Simulation summary

Calculations on tetragonal Al2CoFe2RhTi2 (space group P-4m2) with r²SCAN yield a compression modulus of 209 GPa.
Calculations on Ca2CuGe2 (space group C2/m) with r²SCAN yield a compression modulus of 61 GPa.